[r2SCAN+rVV10] a shorted capacitor of polar (Pca21) Hf0.5Zr0.5O2 (001) between Mo(110) electrodes, 8 cation planes thick, ordered alloy, bcc Mo strained to fit the film, abrupt single-domain model, polarization counted from cubic fluorite, with W in place of all the outermost cations and 1 O added for each outermost cation at its top interface, polarized away from the top interface (remark: not checked against measurements; the film became distorted at an interface): out-of-plane electric field in the film (negative when opposite to the polarization) = -5.6 MV/cm
[HSE06 on r2SCAN geometries] amorphous In-Ga oxide (In:Ga = 1:2), O atom (bonded to 2 In and 2 Ga; 3.36 Å from the defect) at an O vacancy (charge +2; the missing O was bonded to 1 In and 2 Ga; nearest metals Ga at 2.4 Å, In at 2.5 Å, Ga at 2.5 Å, In at 3.1 Å and Ga at 3.6 Å) (remark: such values missed their lab check; a learned potential made the glass; includes a lasting rearrangement of the glass): oxygen-17 quadrupolar coupling C_Q = 3.61 MHz
[r2SCAN+rVV10] one Se atom on suspended monolayer hexagonal BN with a 21.8° tilt boundary composed of pentagon and heptagon rings that has B–B bonds, the relaxed defect's two sides differ, and one is called the upper, where it lands from above (remark: bonds of the sheet break open): z coordinate above the sheet's mid-plane = 2.13 Å, q_Bader(Se) = -0.75 e, m_Se within the PAW augmentation sphere = 0.00 Bohr magnetons, minimum interatomic distance d_min between guest selenium and the sheet's boron = 2.00 Å, maximum atomic displacement in the sheet = 0.60 Å, total spin magnetic moment = 0.00 Bohr magnetons
[DFT-r2SCAN] W [Im-3m], ordered alloy with Li on 1 of 16 W sites, neutral W15Li cell of symmetry Pm-3m (remark: good to about 1 Å³): volume change per Li atom relative to the pure host = -3.0 Å^3
[RPBE] a regular Si-O bond near the interface of SiO2 on the polar faces of 4H-SiC, 0.1 Å into the amorphous SiO2 from interface 1, the Si face, (0001), of 4H-SiC against SiO2, total charge 0, reaction: Si-O + H2O → Si-OH + H-O (remark: one path at one site in one model; the bonds that change differ from those named; the climb out of an intermediate well exceeds this barrier; more than one step, with one saddle converged; not checked against measurements): E_a,rev = 0.04 eV
[DD-PBE0 on HSE06 geometries] wurtzite gallium mononitride, substitutional Cd on the Ga site paired with substitutional Fe on the Ga site, charge -1, spin 5/2, about Cs symmetry, nucleus: Fe with 4 N at 1.90 to 1.99 Å, part of the defect and with the most spin: Voronoi atomic spin population ρ = 4.046 electrons
[DFT-r2SCAN] Ti2AlN [P63/mmc], (10-10) surface, MAX-phase structure, 15.5 Å slab, relaxed in the 1×1 cell, a corrugated cut whose sides interlock by 0.86 Å, with Al outermost on both sides, for the N atom 1.43 Å below the outermost atom: z − z_bulk (z along the outward surface normal) = 0.07 Å, in-plane displacement from the bulk position = 0.07 Å, Bader charge = -1.79 e, closest N-Ti contact = 2.031 Å
[DFT-HSE06] 3C-carborundum [F-43m, no. 216], substitutional Cu on the Si site, 3C polytype, charge 0, spin 3/2, about Td symmetry, nucleus: Cu with 4 C at 2.01 Å, part of the defect and with the most spin (remark: not checked against measurements): ⁶³Cu quadrupole coupling constant C_Q = 0.00 MHz
[DFT-r2SCAN] a-InGaO (In:Ga = 1:1), O atom (bonded to 2 In and 1 Ga; 3.51 Å from the defect) at an O vacancy (charge +2; the missing O was bonded to 1 In and 2 Ga; nearest metals Ga at 2.1 Å, In at 2.3 Å, Ga at 2.4 Å, Ga at 3.0 Å and In at 3.5 Å) (remark: such values missed their lab check; a learned potential made the glass): oxygen-17 quadrupolar coupling C_Q = 5.25 MHz, EFG asymmetry parameter η = 0.29
[RPBE//r2SCAN+rVV10] HfF4(100) slab, reaction Hf* + 4 F* + H2O(g) → Hf vacancy + HfF3(OH)(g) + HF(g) at a top Hf atom (originally bonded to 6 F), 1.52 nm² cell (remark: r2SCAN+rVV10 missed its lab check on which materials etch): total reaction energy per atom removed = 1.34 eV
[rev-vdW-DF2//r2SCAN+rVV10] hydroxylated α-Al2O3(0001) surface bearing 5.1 terminal OH and 5.1 bridging OH per nm², reaction O-H* + InMe3 → O-InMe2* + CH4 (first ligand exchange), 1.37 nm² cell (remark: not checked against measurements; includes a rearrangement after desorption): energy change on desorption of the product molecule (adsorbed → gas) = -0.42 eV
[r2SCAN ΔSCF on r2SCAN+rVV10 geometries] pristine platinum (111) substrate, W atom (in Cl3W; bonded to 3 Cl, and to 3 Pt of the surface) of the adsorbed product of the step WCl4* → WCl3* + Cl* (earlier: WCl5 dissociates at its bond to Cl), coverage 0.94 per nm² (remark: its lab check passed, but had no case like this; the program warned about the relaxation's electronic state; its calibration, in a metal, may not carry over; the product may have lower forms; less sure for a transition metal in a compound): W 4f7/2 core-level binding energy relative to E_F (calibrated against one experimental peak) = 33.14 eV